Simulation summary

## PdNi2Ga (space group P4/mmm), -1.6% biaxial strain in the (110) plane
MS-PBEl results
cell volume per atom: 12.1 Å3/atom

## Ba4Y3BiO10 (space group P1)
r²SCAN results
cell volume per atom: 20.5 Å3/atom